Calculated properties

1. clean (001) facet of m-HfO2, etch step (*Cl)3(*O)(*OH)HfCl → the surface without it + HfCl4(g) (HfCl4 leaving; once the site has reacted with 4 HCl), 1.06 nm² surface cell: RPBE//r2SCAN+rVV10 (remark: not checked against measurements; the surface is metastable, as it has a lower form) ΔE_r for forming the separated products -1.47 eV, desorption energy (E_des) of the gas-phase product 0.72 eV
2. the reaction HCl* + O* → OH* + Cl* on Si-terminated tetragonal WSi2(112): optB88-vdW//rev-vdW-DF2 (remark: not checked against measurements; the surface itself rearranges) energy change of the surface reaction, each species adsorbed on its own -1.69 eV
3. COOH(ads) → COH(ads) + O(ads) on the Mo(321) surface: r2SCAN+rVV10//rev-vdW-DF2 (remark: not checked against measurements) energy change of the surface reaction, each species adsorbed on its own -1.34 eV
4. Hf2Si2O5N2 (amorphous), reaction Hf-N + HF → Hf-F + H-N of one molecule with one Hf-N bond, at one 2.33 Å bond picked for a low transition state, with the attacked Hf bonded to 3 N and 2 O, and the leaving N to 2 Si and 2 Hf at angles of 85°, 87° and 141° to the bond: PBE0-D3(BJ) on r2SCAN+rVV10 geometries (remark: the same calculation in r2SCAN+rVV10 missed its lab check on reaction energies; a learned potential made the glass; other bonds change too; the search is unsure in glasses with a metal; the molecule falls apart with no barrier; the attacked bond doesn't fully break) E(product) − E(empty glass) − E(free molecule) -1.34 eV
5. loss of one Cl atom from adsorbed SiCl2F to the surface, forming SiClF* and Cl*, on Si-terminated TaSi2(10-12): rev-vdW-DF2 (remark: not checked against measurements) energy change of the surface reaction, each species adsorbed on its own -0.19 eV
6. surface reaction Ta(NH3)Cl3* → TaCl3* + NH3* on the N termination of ε-phase TaN(10-11): optB88-vdW//rev-vdW-DF2 (remark: this method puts whole depositions too far uphill) energy change of the surface reaction, each species adsorbed on its own -0.51 eV
7. a-SiO2 with a surface OH coverage of 4.1 per nm², reaction [C4H10O3P]* + Mo(CO)6 → [C4H10O3P]Mo(CO)5* + CO at a full inhibitor layer of butylphosphonic acid (bound by BuPO3H2 + OH* → PC4H10O3* + H2O; 3.4 per nm²), less one molecule per cell,, 1.45 nm² supercell: rev-vdW-DF2//r2SCAN+rVV10 (remark: not checked against measurements; one patch of a glass that a learned potential made; the separated products may be too high; the slab has a lower form) E(separated products) − E(separated reactants) 0.20 eV
8. amorphous TiO2 with 4.1 OH per nm², reaction [C4H9S]* + TiCl4 → Cl* + [C4H9S]TiCl3 at a full inhibitor layer of butanethiol (bound by BuSH + OH* → C4H9S* + H2O; 2.7 per nm²), less one molecule per cell,, 1.46 nm² cell: HSE06-D3(BJ)//r2SCAN+rVV10 (remark: not checked against measurements; one patch of a glass that a learned potential made) E(separated products) − E(separated reactants) 0.33 eV